Simulation summary

| Compound | Space group | Theory | Incompressibility [GPa] |
|---|---|---|---|
| WTc$_2$Ge | Fm$\bar{3}$m, cubic | r2SCAN meta-GGA | 287 |
| BST50 | Fm$\bar{3}$m, cubic | r2SCAN meta-GGA | 185 |
| GeV$_2$O$_4$(OH)$_2$ | Pnma, orthorhombic | r2SCAN meta-GGA | 131 |
| Cd$_2$Be$_2$TeSe$_3$ | C2, monoclinic | r2SCAN+rVV10 | 62 |
| Co$_7$AuAs$_{16}$O$_{48}$ | P1, triclinic | r2SCAN+U | 157 |
| KBa$_7$Sc$_4$Nb$_4$O$_{24}$ | P$\bar{4}$3m, cubic | r2SCAN meta-GGA | 157 |
| MnCo$_7$As$_{23}$S | P1, triclinic | r2SCAN meta-GGA | 115 |
| Ag2FeCrSe4 | R3m | r2SCAN meta-GGA | 66 |
| La$_2$Pd$_2$O$_7$ | Fd$\bar{3}$m, cubic | r2SCAN meta-GGA | 178 |
| AcW$_4$Mo$_2$N$_9$ | Cmcm, orthorhombic | r2SCAN meta-GGA | 226 |
| Cs$_2$W$_3$O$_8$F$_4$ | C2, monoclinic | r2SCAN meta-GGA | 34 |
| Li2SnTe3 | C2/m | r2SCAN+rVV10 | 28 |
| Na$_2$Sr$_7$O$_8$ | P$\bar{3}$m1, trigonal | r2SCAN+rVV10 | 88 |
| MnRh$_2$Zn | Fm$\bar{3}$m, cubic | r2SCAN meta-GGA | 187 |
| CaMnB2O6 | C2/c | r2SCAN meta-GGA | 208 |
| YSbTe | P4/nmm, tetragonal | r2SCAN meta-GGA | 64 |
| Rb$_2$Hf$_6$Ti$_9$C$_{12}$O$_6$ | P$\bar{3}$1m, trigonal | r2SCAN meta-GGA | 162 |
| LaPt$_4$Hg | F$\bar{4}$3m, cubic | r2SCAN meta-GGA | 166 |
| Cr$_3$Mn$_{10}$Si$_5$ | I4mm, tetragonal | r2SCAN meta-GGA | 121 |
| Sc$_5$Zr$_2$WN$_8$ | C2/m, monoclinic | r2SCAN meta-GGA | 245 |
| LiAl$_5$Te$_8$ | C2, monoclinic | r2SCAN+rVV10 | 32 |
| Ca$_2$Ir$_2$Al | Immm, orthorhombic | r2SCAN meta-GGA | 99 |
| Cd2GeTe4 | I-4 | r2SCAN+rVV10 | 32 |
| ScZr3C4 | I4/mmm | r2SCAN meta-GGA | 212 |
| Ir$_2$ZnAl$_2$ | P$\bar{3}$m1, trigonal | r2SCAN meta-GGA | 181 |
| Th9In2As8 | R-3m | r2SCAN meta-GGA | 100 |
| Pd$_8$AuZn$_2$ | C2/m, monoclinic | r2SCAN meta-GGA | 171 |
| RbSr$_2$I$_5$ | I4/mcm, tetragonal | DFT (PBEsol) | 15 |
| titanium sesquisulfide | P6$_3$/mmc, hexagonal | r2SCAN+rVV10 | 46 |
| barium hafnium sulfide | Pnma, orthorhombic | r2SCAN+rVV10 | 82 |
| GdSiBO5 | P21/c | r2SCAN meta-GGA | 155 |
| YAsP4 | P21/m | r2SCAN meta-GGA | 69 |